Computed values

## ZnCu3 (space group P-6m2, #187)
DFT (r2SCAN) results
E_f: 0.0 eV per atom
measured: ZnCu3 (phase not stated): formation enthalpy -30.1 kJ/mol (298 K)

## GaSr2 (space group Pnma, #62)
DFT (PBEsol) results
E_f: -0.3 eV per atom

## In2AlSb3 (space group I-4m2)
DFT (r2SCAN) results
E_f: -0.2 eV per atom

## Zr3ScO (space group Pm-3m, #221)
DFT (r2SCAN) results
E_f: -1.2 eV per atom